DFT results

We ran HSE06 on F on O's site in amorphous InGaZnO4 of low density (5.53 g/cm³) (at an O site originally bonded to Ga at 1.91 Å, Zn at 2.01 Å, Zn at 2.03 Å, Zn at 2.19 Å) (remark: a learned potential made the glass; not checked against measurements; one site in one model) and found that its ΔE_rxn of O vacancy filling (½F2 reference, charge 0 → +1, E_F = E_C, negative when favored) is -4.86 eV and its ΔE_rxn of O vacancy filling (½F2 reference, charge +2 → +1, E_F = E_C, negative when favored) is -4.64 eV.